First-principles data

According to r²SCAN-D4//ωB97X-D3(BJ), the formation of Nb(CH2)(CH3)2Cl2 and NH3 from Nb(CH3)3Cl2 and NH2 via gas-phase abstraction (remark: the same calculation in ωB97M-V missed its lab check on activation energies) has an enthalpy of the doublet transition state relative to the separated reactants at 298 K of 0.9 kJ/mol. According to r²SCAN molecular dynamics, the recoil ejection of Ga from the surface of bare In0.5Ga0.5As(110) (kick 50° from the outward normal at a random open azimuth to the Ga atom, which has 3 Ga-As bonds to the surface and lies 0.84 Å below the highest atom, 1.46 nm² cell at 0 K, one trajectory after a recoil of 11.49 eV) has an upward displacement of the Ga atom at 117.13 fs of 3.54 angstrom, an upward displacement of the Ga atom at 137.31 fs of 4.00 angstrom, an upward displacement of the Ga atom at 164.89 fs of 4.53 angstrom and an upward displacement of the Ga atom at 193.82 fs of 5.00 angstrom. At the r2SCAN level, Fe substituting for Ga at the Ga core of a 30° Shockley partial in cubic GaSb (space group #216) (Burgers vector 1/6⟨112⟩, line along ⟨110⟩, glide plane (111), core structure: glide set, with its core atoms paired along the line, one defect per 17.3 Å of line) (remark: this method missed its lab check in Si; includes the potential of a charged line, which depends on the cell) shows a segregation energy to the dislocation for charge state -1, sign chosen so that positive means attraction of 0.14 eV. According to r²SCAN-D4//ωB97X-D3(BJ), the formation of IrH(C2H5)I(CO)3 from IrH(CO)3 and CH3CH2I by gas-phase oxidative addition (remark: the same calculation in ωB97M-V missed its lab check on transition metals' reaction enthalpies) has a ΔH_rxn at 298 K of -109.4 kJ/mol. According to r2SCAN, heavily doped GaSb (F-43m) with 3.12% substitution of Ga by Zn ([Zn] = 5.5×10²⁰ cm⁻³) (neutral dopants in a periodic supercell, lattice constants fixed at the undoped r2SCAN+rVV10 values, without SOC) (remark: not checked against measurements) has a root-mean-square matrix element for hole scattering by dopants, multiplied by the cell volume, at wavevector transfer 0.52 Å⁻¹ and 0.30 eV from the band edge of 44 eV Å³. At the r²SCAN+rVV10 level, a gain peak (mostly the antisymmetric C-H stretch of CH3 bonded to N; the lower in wavenumber of 2 such) in the infrared difference spectrum (after less before, reacting groups only, field normal to the surface, 20 cm-1 line width) of the step Hf-O-H* + Zr(NMe2)4 → Hf-O-Zr(NMe2)3* + HNMe2 (earlier: HfCl4 binds at O-H and loses Cl as HCl, then H2O replaces the grafted group's Cl with OH, releasing HCl (three times)) on (101)-oriented alpha-cristobalite SiO2 with 4.9 Q3 Si-OH surface sites per nm² (cell area 1.6 nm²) (remark: such values missed their lab check in r2SCAN+rVV10; the product may have lower forms) shows a harmonic frequency ω of 2974 cm^-1. At the r2SCAN level, an In atom (bonded to 6 O at 2.11 to 2.29 Å) (the higher in coupling of 2 such) in amorphous indium gallium oxide with an atomic In:Ga ratio of 1:2 (pristine structure from quench run 5) (remark: such values missed their lab check, which had only other elements; a learned potential made the glass) shows a C_Q (e²qQ/h) of ¹¹⁵In of 205 MHz and a quadrupole asymmetry parameter η of 0.50. At the HSE06 on r²SCAN geometries level, a Ga atom (bonded to 5 O; 3.81 Å from the defect) at an O vacancy (charge 0; the missing O was bonded to 3 Ga; nearest metals Ga at 1.4 Å, Ga at 1.9 Å, Ga at 2.3 Å, In at 3.4 Å and Ga at 3.7 Å) in amorphous indium gallium oxide with an atomic In:Ga ratio of 1:1 (remark: such values missed their lab check; a learned potential made the glass) shows a NQCC C_Q for Ga-71 of 9.4 MHz. According to LAK ΔSCF on r²SCAN geometries, a Ga atom (neighbours O at 1.85, 1.85 and 1.95 Å; H at 1.59 Å; nearest metal Ga at 3.09 Å; 1.59 Å from the defect) at an O vacancy holding two H (charge 0; as two H on metals; the missing O was bonded to 3 Ga; nearest metals Ga at 1.9 Å, Ga at 2.2 Å, Ga at 2.6 Å, Ga at 2.7 Å and Ga at 2.9 Å) in amorphous Ga2O3 (remark: not checked against measurements; a learned potential made the glass) has a Ga 2p XPS binding energy shift vs. the mean over Ga atoms in the defect-free film of -0.27 eV. According to TASK, a V_O + NH complex near the a-Al2O3/a-SiO2 interface (a-Al2O3 side of interface 1, d = 1.2 Å) (remark: one site in one model; a metastable level in HSE06; the glass itself may hold the carrier; the passivant doesn't stay bonded at the defect; the same calculation in HSE06 missed its lab check) has a thermodynamic transition level ε(+2/+1) relative to the valence band maximum of amorphous Al2O3 of 0.45 eV and a thermodynamic transition level ε(+1/0) relative to the valence band maximum of amorphous Al2O3 of 0.32 eV. At the PBEsol level, randomly distributed substitutional Re on Mo sites in cubic Mo (space group #229) (concentration of 6.0 per 100 host sites) shows a DOS at EF of 0.65 states/(eV atom). At the HSE06 level, lithium-doped Hf0.5Zr0.5O2, monoclinic P21/c polymorph, 6.25% cation-site substitution, 4.69% of O sites vacant as compensation (σ = 0, single SQS configuration, Hf15Zr15Li2O61) shows an average clamped static dielectric constant of 17.4, a lowest principal static dielectric constant at constant strain of 15.3, an intermediate principal static dielectric constant (strain-clamped) of 18.1 and a largest principal static relative permittivity ε^S of 18.8. According to HSE06, the boron–sulfur complex (B_C–S_C) in cubic C (space group #227) (most stable configuration of each charge state) has a relaxation volume of the defect with charge +1, electron chemical potential at the VBM of 8.7 Å3, a relaxation volume in charge state +1 with the Fermi level at the conduction band minimum of 9.6 Å3, a gradient of formation energy against tensile biaxial strain, (001) plane, charge +1, p-type limit (EF at VBM) of -450 meV/%, a strain sensitivity of the defect formation energy under [110] uniaxial tensile stress, signed minimum over orientations (q = +1, Fermi level at VBM) of -229 meV/% and a maximum strain derivative of the defect formation energy over orientations, uniaxial tension along [110], charge state +1, Fermi level at the VBM of -217 meV/%. According to r²SCAN ΔSCF on HSE06 geometries, a Ga atom (bonded to 3 O at 1.83 to 1.90 Å and 1 N at 1.91 Å; bonded to the added N; 0.4 Å into the amorphous In3GaZn2O8 from the interface) at an O vacancy with added NH (charge 0; 1.1 Å into the amorphous In3GaZn2O8 from the interface) in a stack of amorphous Al2O3 film on amorphous In3GaZn2O8 (remark: atoms' shifts narrowly missed their lab check; one small model of the interface) has a Ga 2p chemical shift relative to the same atom in the absence of the defect of -0.25 eV. According to r²SCAN+rVV10, the etch step *WO + *Cl → WOCl(g) (the W is an adatom, and takes Cl from the terrace) on W(110) with 0.9×10¹⁴ Cl/cm² on its terrace (1.13 nm² surface cell) (remark: the saddle may be that of another motion) has a r(W-Cl) at the TS, bond formed of 3.24 angstrom and a minimum possible magnitude of the TS imaginary frequency of 55 cm^-1. At the G0W0@ωB97X-D3(BJ)//ωB97X-D3(BJ) level, gaseous HfCl3(OPh) (name: trichloro(phenoxo)hafnium) (remark: not checked against measurements) shows an ionization energy of occupied level 1, counted from the highest, degenerate levels grouped of 9.0 eV, an ionization energy of occupied level 2, counted from the highest, degenerate levels grouped of 9.6 eV, an ionization energy of occupied level 3, counted from the highest, degenerate levels grouped of 11.7 eV, an ionization energy of occupied level 4, counted from the highest, degenerate levels grouped of 11.9 eV, an ionization energy of occupied level 5, counted from the highest, degenerate levels grouped of 12.3 eV and an ionization energy of occupied level 6, counted from the highest, degenerate levels grouped of 12.5 eV.